Crystal; Symmetry; Functional; Result; experiment
tetragonal SrInSn2; P4/mmm; r2SCAN; ΔEf -0.39 eV atom⁻¹; -
trigonal ScGe2As3S; P3m1; r2SCAN+rVV10; mean atomic volume 23.2 Å^3/atom; -
LiSrBi2Br; I4/mmm; r2SCAN+rVV10; ΔEf -1.09 eV atom⁻¹; -
rhombohedral tin selenohypodiphosphate (Sn2P2Se6); R-3; derived from a calculation of effective masses (r2SCAN on HSE06+D3's structure, without spin-orbit coupling); r2SCAN-calculated average conduction-band effective mass parallel to the layers 0.25 m₀; -
tetragonal YRuSi3; I4mm; r2SCAN; "volumetric mass density 5.38 g/cm^3; formation energy with respect to competing phases 34 meV per atom; cohesive energy per atom 5.58 eV atom⁻¹; DOS at EF 0.36 per eV per atom"; -
monoclinic NaGe6As6; C2/m; r2SCAN+rVV10; total magnetic moment per atom 0.00 μ_B/atom; -
Sr(ClO2)2; Amm2; r2SCAN, of the electrons alone, at long wavelengths; "refr. index 1.678; double refraction 0.283"; -
rhombohedral NaSc4Se5; R-3m; r2SCAN+rVV10; total magnetic moment per atom 0.00 μ_B/atom; -
Cd2Os(CN)6; P-31m; r2SCAN+rVV10; mean atomic volume 15.2 Å^3/atom; -
tetragonal KMgHg2P; P4/nmm; r2SCAN+rVV10, for the best-conducting or the mean polarisation; Epl of the lowest plasmon mode (best-conducting or average polarization) 10.51 eV; -
orthorhombic lead iodide (PbI2); Pnma; r2SCAN+rVV10; "volumetric mass density 6.32 g/cm^3; formation energy with respect to competing phases 21 meV per atom; cohesive energy per atom 2.71 eV atom⁻¹"; "PbI2 (P-3m1): cohesive energy = 1.97 eV per atom; PbI2 (hexagonal, layered, P-3m1): density = 6.2 g/cm³"
hexagonal LaPd7B2; P-6m2; r2SCAN; total magnetic moment per atom 0.00 μ_B/atom; -